Simulation summary

According to DFT-HSE06, hexagonal Sn3 Zr5 [P63/mcm, no. 193] has a cell parameter a of 8.480 Å and a c of 5.798 Å. In experiments on it, a = 8.46, c = 5.78 Å (D8_8 type, single crystal, X-ray diffraction). According to HSE06+D3, rocksalt calcium monosulfide has a calculated smallest valence-to-conduction band separation at the same k-point of 4.23 eV. Measurements on it find a smallest direct gap of 5.34 eV (NaCl type, single crystal, 2 K, direct gap at X point).